| crystal | space group | system | method | remark | result |
|---|---|---|---|---|---|
| Cl transport along the coincidence interface of Rh(111) with β-Si$_3$N$_4$(0001) | - | matched at 25:3 surface cells, rotated by 30°, Si3N4 strained by 2% and 2% | r2SCAN | this method missed its lab check; an idealized interface | E$_m$(Cl_Rh–V_Rh) along [$\bar{1}$01] 3.22 eV; E$_m$(Cl_Rh–V_Rh) along [1$\bar{2}$1] 3.22 eV; Cl interstitial(cy) migration barrier along [$\bar{1}$01] 2.90 eV; Cl interstitial(cy) migration barrier along [1$\bar{2}$1] 2.90 eV |
| silicon on the aluminum site near the interface of a-Al$_2$O$_3$ on a-SiO$_2$ | - | 4.9 Å into the amorphous Al2O3 from interface 2, at a site bonded to 5 O, Fermi level at the VBM of amorphous Al2O3, against Si and fcc Al | HISS | one site in one model; a hybrid's energy for a metal is a doubtful reference; not checked against measurements | E^f (q = +3) -3.73 eV; E^f (q = +2) -2.63 eV |
| monoclinic hafnia | - | Fe interstitial ($\mathrm{Fe_{i}}$), net spin 3 μB at charge +3 and 4 μB at charge +2 | HSE06 | a lower electronic state was found; such energies were too low in their lab check | vertical emission energy for radiative capture of an electron by the defect in charge state +3 2.52 eV; vertical optical transition energy for electron ionization at q = +2 5.24 eV |
| elementary step CCHCHO* + O* → CCHCO* + OH* on Pt(111) | - | - | RPBE//rev-vdW-DF2 | - | E$_{TS}$ − E$_{IS}$, with the reactants adsorbed separately as the initial state 1.29 eV |
| In2O3 (Ia-3) with Mn on 3.12% of the In sites (9.5×10²⁰ cm⁻³) | - | periodic array of neutral dopants, site beside 6 O, at the undoped r2SCAN lattice, site symmetry 2, no spin-orbit coupling | r2SCAN | not checked against measurements; another form is close in energy, and other methods may prefer it | mean energy of the minority-spin Mn d level in the conduction band relative to the VBM 4.45 eV; E − E$_V$ at the bottom of the minority-spin Mn d conduction-band level 3.98 eV; top of the minority-spin-channel Mn d band inside the conduction band, referenced to the VBM 5.14 eV; occupation of the minority-spin Mn d state in the CB 0.0 %; Mn character of the minority-spin Mn d resonance in the conduction band 70 % |
| adlayer of atomic O on Al/Cu-terminated θ-CuAl$_2$(101) | - | 1.41 nm² cell | RPBE//rev-vdW-DF2 | not checked against measurements; the surface itself rearranges; lies above a mixture of thinner and denser layers in rev-vdW-DF2 | E$_f$ per adsorbate at 6.4 nm⁻² (average, referenced to O$_2$(g)) -3.51 eV; E$_f$ per adsorbate at 8.5 nm⁻² (average, referenced to O$_2$(g)) -3.67 eV; E$_f$ per adsorbate at 10.7 nm⁻² (average, referenced to O$_2$(g)) -3.72 eV |
| AlMo$_3$ | Pm$\bar{3}$n | Au dopant on an Al site (AuAl) | r2SCAN | - | q$_{Bader}$(Au) -1.25 e; magnetic moment on the Au atom 0 Bohr magnetons; defect relaxation volume 3.5 Å3; minimum Au-Mo distance 2.80 Å |
| α-cristobalite SiO2(101) with 4.9 single silanols per nm² | - | band of the symmetric C-H stretch of CH3 bonded to O (one mode per cell) at the reacting site after the step O-H* + Hf(MeCp)2Me(OMe) → O-Hf(MeCp)Me(OMe)* + MeCpH, 1.6 nm² cell | r²SCAN+rVV10 | the product may have lower forms | average bond length for the stretching mode 1.095 Å; Cartesian IFC between the bonded atoms in the bond direction 29.2 eV/Å² |